Calculated properties

compound  system  theory  remark  result
M-phase (P21/c) HfO₂ (110) film with 8 layers of metal ions and vacuum on both sides  2×1 in-plane supercell, unpassivated  one-shot HSE06 on r²SCAN+rVV10 orbitals and geometries  not checked against measurements  E_surf (mean of both faces) 1.51 J/m2; ΔE_tot w.r.t. the bulk P21/c phase 447.7 meV per cation
free-standing (210) slab of antipolar orthorhombic (Pbca) Hf₀.₅Zr₀.₅O₂ with 12 cation layers  indexed with a = 10.0 Å, b = 5.2 Å, c = 5.1 Å, alternating Hf/Zr layers, no adsorbates  r²SCAN on r²SCAN+rVV10 geometries  not checked against measurements  E_surf (mean of both faces) 1.72 J/m2; ΔE_tot w.r.t. the bulk P21/c phase 369.4 meV per cation; total energy of the corresponding bulk phase relative to the bulk m-phase (P21/c) 41.3 meV per cation; unsigned vacuum potential jump ΔV_vac between opposite faces 0.19 eV